## C₅H₄O₃ (P2₁/c), pressure: 2 GPa
vdW-DF2 results
remark: doubtful
mean electron mass: 2.84 electron masses

## cadmium diarsenide (I4₁22), (100) plane strained biaxially by -1.6%
HLE17 results
mean electron mass: 0.12 electron masses
lab value: unstrained CdAs2 (I4122): electron mass = 0.2 m_e

## PtNa₂S₂ (Immm), +1.6% uniaxial deformation along [010]
optPBE-vdW results
remark: doubtful
mean electron mass: 0.42 electron masses

## Hf3Fe4Sn (R-3m)
r2SCAN results
remark: doubtful
mean electron mass: 0.47 electron masses